r2SCAN+rVV10 predicts that adsorbed SnCl<sub>4</sub> on bare Co(0001) (coverage 1.19 per nm², reacted: split into Sn (on Co) and 4 × Cl (on Co), 4 Sn-Cl bonds opened) has an adsorption energy contribution from nonlocal vdW correlation of -0.91 eV.